DFT results

compound	symmetry	case	theory	remark	result	measured
ordered MoS0.5Se1.5	-	free-standing 2D crystal, +4% uniaxial strain along a shortest lattice vector, other dimensions held	DFT (PBE)	-	mean NN distance 2.479 Å; separation of the outermost nuclei along the surface normal 3.349 Å; min. S–1NN distance 2.407 Å; distance from S to its farthest first-shell neighbor 2.444 Å	-
GeSe	-	free-standing 2D crystal, +1.5% uniaxial strain along a shortest lattice vector	DFT (PBEsol)	-	cell parameter a 4.003 Å; b 4.025 Å; mean NN distance 2.496 Å; separation of the outermost nuclei along the surface normal 2.639 Å; min. Se–1NN distance 2.496 Å; distance from Se to its farthest first-shell neighbor 2.684 Å	-
L12 NbRu3	-	at 10 GPa	DFT (PBE)	-	electronic density of states near the Fermi level (within about 0.2 eV) 1.033 states/eV per atom; Fermi velocity averaged over the Fermi surface 5.228 10⁵ m/s	-
AlTaO2Se2	Cmmm	-	DFT (PBEsol)	-	electronic density of states near the Fermi level (within about 0.2 eV) 0.186 states/eV per atom	-
Ag3AsSe3	R3c	-	PW91	-	computed lowest direct bandgap 1.201 eV	-
TiVCo2Si2	Pmn21	+0.75% biaxial strain in the (001) plane	PET-MAD-S 1.6 (machine-learned potential)	-	E_strain 1.382 meV atom⁻¹; average in-plane stress (σxx + σyy)/2 (tensile > 0) 2.402 GPa	-
A-type La2O3	-	-	DFT (PBEsol)	-	lowest Γ-point phonon frequency excluding acoustic modes (imaginary reported as negative) 103.9 cm-1	-
GaMn	Pm-3m	-	DFT (PBEsol)	not the ground state	total magnetic moment per atom 0.00 μ_B/atom	-
ordered RuGe0.25Si0.75	R3	-	r2SCAN meta-GGA	-	elastic constant C33 394.7 GPa; elastic constant C44 97.29 GPa	-
Bi2OS2	-	free-standing 2D crystal	HSE06@PBE	-	computed lowest direct bandgap 1.298 eV	-
wurtzite GaP	P6_3mc	+1.6% biaxial strain in the (10-10) plane	GFN1-xTB (tight binding)	-	E_strain 4.987 meV atom⁻¹; average in-plane stress (σxx + σyy)/2 (tensile > 0) 2.177 GPa	-
zinc-blende CdSe	F-43m	-	DFT-LDA	-	direction-averaged hole mass mh (harmonic mean) 0.111 m₀; G_VRH 16.46 GPa; Young's modulus (Voigt–Reuss–Hill average) 45.11 GPa; elastic constant C11 70.37 GPa; elastic constant C12 51.74 GPa	CdSe (F-43m): Young's modulus 53 GPa (film, on GaSb (211)B substrate, nanoindentation); CdSe (P63mc): hole mass 0.6 m_e (density-of-states), shear modulus 15 GPa (polycrystal, 298 K)
MgRu6As2P2	Amm2	-1% biaxial strain in the (001) plane	DFT (PBE)	-	cell parameter a 3.599 Å; b 6.991 Å; c-axis length 12.58 Å; calculated density 8.838 g cm⁻³; mean NN distance 2.435 Å; min. Mg–1NN distance 2.837 Å	-
cubic Sr2MgWO6	-	-	r2SCAN meta-GGA	-	V/N 12.4 Å³/atom	-
V2CrTa3C6	C2/m	-	PET-OMat-S (machine-learned potential)	without LO-TO splitting	highest phonon wavenumber at q = 0 (without LO–TO splitting) 680 cm-1	-
ordered GeS0.5Se0.5	-	free-standing 2D crystal, +0.5% biaxial strain in its plane	HSE06 hybrid DFT	-	EA 3.07 eV	-
CuGaSTe	I2_12_12_1	-1.6% biaxial strain in the (010) plane	PBE+D3(BJ)	-	E_strain 2.069 meV atom⁻¹; average in-plane stress (σxx + σyy)/2 (tensile > 0) -1.227 GPa	-
VS2	Pa-3	+2% biaxial strain in the (001) plane, other dimensions held	revPBE	doubtful	electronic density of states near the Fermi level (within about 0.4 eV) 0.944 states/eV per atom; degree of spin polarisation around EF 47.56 %	-
MoTe2	-	free-standing 2D crystal, +1% biaxial strain in its plane	DFT-LDA	-	ionization potential (IP) 5.19 eV	-
SrAu2	P6/mmm	-0.5% biaxial strain in the (0001) plane	DFT (PBE)	-	cell parameter a 4.776 Å; c-axis length 3.961 Å; calculated density 10.22 g cm⁻³; mean NN distance 2.970 Å; min. Au–1NN distance 2.757 Å; distance from Au to its farthest first-shell neighbor 2.757 Å	-
ScIrSi3	I4mm	on the lattice of LaIrSi3	DFT (PBEsol)	-	electronic density of states near the Fermi level (within about 0.2 eV) 0.314 states/eV per atom	-
BaHgAs	P6_3/mmc	-	PET-OMAD-S (machine-learned potential)	-	formation energy -0.70 eV atom⁻¹	-
LaMn2Li3	P6/mmm	+2.4% uniaxial strain along [1-100]	r2SCAN meta-GGA	-	total magnetic moment per atom 0.00 μ_B/atom	-
NiAs-type MoN	P6_3/mmc	-4.5% uniaxial strain along [0001], other dimensions held	LAK	-	electronic density of states near the Fermi level (within about 0.2 eV) 0.421 states/eV per atom; Fermi velocity averaged over the Fermi surface 7.383 10⁵ m/s	-